Simulation summary

## amorphous InGaZnO4 of low density (5.24 g/cm³), O atom (bonded to 2 In and 1 Zn; 3.30 Å from the defect) at an O vacancy (charge 0; the missing O was bonded to 3 In and 1 Zn; nearest metals In at 1.5 Å, In at 2.0 Å, Zn at 2.8 Å, In at 2.8 Å and In at 3.3 Å)
HSE06 on r2SCAN geometries results
remark: such values missed their lab check; a learned potential made the glass
C_Q (e²qQ/h) of ¹⁷O: 4.61 MHz